H2 adsorbed on Si-terminated tetragonal MoSi2(112) precovered with 3.2 CH per nm² (1.24 nm² cell) was studied in optB88-vdW//rev-vdW-DF2 (remark: the same calculation in rev-vdW-DF2 missed its lab check on clean surfaces), where its adsorption energy (negative if bound) equals -0.10 eV and its change in adsorption energy from the clean surface (positive if weaker) equals -0.02 eV.
Si2Cl6 adsorbed on a free sheet of graphene (coverage 0.77 per nm², intact) was studied in RPBE-D3//r²SCAN+rVV10 (remark: not checked against measurements), where its adsorption energy (negative if bound) equals -0.44 eV.
AlN(0001) with NH2 on three of every four top Al atoms and NH3 on the fourth, with adsorbed SiF4 (coverage 1.00 per nm², intact) was studied in r²SCAN+rVV10 (remark: not checked against measurements; the slab has an unscreened polarization field), where its adsorption energy (negative if bound) equals -0.35 eV.
Within r²SCAN+rVV10, N2 on freestanding 1L-MoS2 (coverage 0.72 per nm², intact) (remark: not checked against measurements) is found to have an adsorption energy (negative if bound) of -0.09 eV.
pyridine adsorbed on Si(100)-(2×1), with one H on each dimer atom (coverage 0.85 per nm², intact) was studied in RPBE-D3//r²SCAN+rVV10 (remark: not checked against measurements), where its adsorption energy (negative if bound) equals -0.27 eV.
H2 adsorbed on F-precovered Mo(321) with 10.8 F atoms per nm² (1.11 nm² cell) was studied in rev-vdW-DF2 (remark: this method missed its lab check on clean surfaces), where its adsorption energy (negative if bound) equals -0.08 eV.
SiMe3(NMe2) adsorbed on bare bixbyite In2O3(111) (coverage 0.56 per nm², intact) was studied in r²SCAN+rVV10 (remark: not checked against measurements), where its adsorption energy (negative if bound) equals -1.44 eV.
Within ωB97M-V//r²SCAN+rVV10, FNO/α-cristobalite SiO2(101), single-silanol density 4.9 nm⁻² (coverage 0.61 per nm², intact) (remark: the same calculation in r2SCAN+rVV10 missed its lab check) is found to have an adsorption energy (negative if bound) of -0.47 eV.